DFT results

H diffusion along the coincidence interface of Cu(111) with N-terminated wurtzite AlN(000-1), matched at 13:9 surface cells, rotated by 13.9°, AlN strained by -2.2% and -2.2% / RPBE (remark: the same calculation in r2SCAN missed its lab check; an idealized interface; some host atoms leave their sites in the lowest form; the cell's two interfaces act on each other across the thin layer) / energy of the interstitial H above the most stable state of H there: 0.20 eV